Simulation summary

formula & symmetry & method & reflectance dip wavelength [nm] & dip reflectivity R_dip [%] \\
\hline
Al8Ag4CaSi & No. 99 & DFT-r2SCAN & 670 & 40 \\
Zn5YBa4 & No. 123 & DFT-r2SCAN & 570 & 50 \\